First-principles data

When the asymmetrical 70° grain boundary (10 -6 -4 1)/(8 -6 -2 -9) of hcp Ru is calculated with DFT (r2SCAN), the excess volume per area is 0.29 Å and the shortest Ru-Ru distance is 2.39 Å.